initially bare rutile GeO2(110), after replacing 1.9 O per nm² by S, 1.07 nm² cell / RPBE//r2SCAN+rVV10 (remark: sensitive to the slab's thickness) / shift of the vacuum level from the unmodified surface (against the potential deep in the slab): -0.02 eV
(112̄0) face of 4H-SiC, initially bare, after uptake of 7.5 F per square nanometre, surface unit cell of 1.07 nm² / HSE06//r2SCAN+rVV10 (remark: r2SCAN+rVV10 missed its lab check on level shifts) / shift of the vacuum level from the unmodified surface (against the potential deep in the slab): 1.11 eV
a rearranged form of bare β-Si3N4(0001), after adsorbing 9.3 Cl per nm², 1.50 nm² cell / r2SCAN+rVV10 (remark: a rebuilt layer, which a real surface needn't reach) / shift of the vacuum level from the unmodified surface (against the potential deep in the slab): 0.48 eV
fluorinated anatase-phase TiO₂(001) with 4.7 nm⁻² of terminal F, after replacing 0.8 nm⁻² O by 2 F each, surface unit cell of 1.28 nm² / RPBE//r2SCAN+rVV10 (remark: a rebuilt layer, which a real surface needn't reach) / shift of the vacuum level from the unmodified surface (against the potential deep in the slab): 0.07 eV
initially bare α-Al₂O₃(11̄02) with 1.6 × 10¹⁴ O atoms/cm² each replaced by 2 Cl, surface unit cell of 1.22 nm² / r2SCAN+rVV10 (remark: a rebuilt layer, which a real surface needn't reach) / shift of the vacuum level from the unmodified surface (against the potential deep in the slab): 0.98 eV
silicon (100) surface, initially bare with p(2×2) buckled dimers, with 13.5 × 10¹⁴ I atoms/cm² adsorbed, surface unit cell of 1.18 nm² / RPBE//r2SCAN+rVV10 (remark: a rebuilt layer, which a real surface needn't reach; r2SCAN+rVV10 missed its lab check on level shifts) / shift of the vacuum level from the unmodified surface (against the potential deep in the slab): 0.55 eV
diamond(100)-(2×1), with one H on each dimer atom, after replacing 15.8 H per nm² by F, 1.01 nm² cell / rev-vdW-DF2//r2SCAN+rVV10 (remark: r2SCAN+rVV10 missed its lab check on level shifts) / shift of the vacuum level from the unmodified surface (against the potential deep in the slab): 4.03 eV
initially bare tetragonal SrTiO3(001), SrO-ended, after replacing 2.5 O per nm² by 2 F each, 1.21 nm² cell / RPBE//r2SCAN+rVV10 / shift of the vacuum level from the unmodified surface (against the potential deep in the slab): 1.84 eV
AlN(0001), with three F for every four top Al atoms, after adsorbing 1.0 HF per nm², 1.00 nm² cell / RPBE//r2SCAN+rVV10 (remark: a rebuilt layer, which a real surface needn't reach; the polar slab has an unscreened field) / shift of the vacuum level from the unmodified surface (against the potential deep in the slab): 0.56 eV
initially bare GaAs(110), after adsorbing 2.2 HCl per nm², 1.35 nm² cell / RPBE//r2SCAN+rVV10 (remark: r2SCAN+rVV10 missed its lab check on level shifts) / shift of the vacuum level from the unmodified surface (against the potential deep in the slab): 0.67 eV
HCl-loaded (1.0 per nm²) GaN(101̄0) with one NH₂ bound to each top Ga and one H bound to each top N, surface unit cell of 0.99 nm² / r2SCAN+rVV10 / shift of the vacuum level from the unmodified surface (against the potential deep in the slab): 0.81 eV
HCl/hexagonal La₂O₃(0001) at 11.6 HCl nm⁻², from the clean surface, surface unit cell of 1.20 nm² / r2SCAN+rVV10 (remark: a rebuilt layer, which a real surface needn't reach) / shift of the vacuum level from the unmodified surface (against the potential deep in the slab): 1.28 eV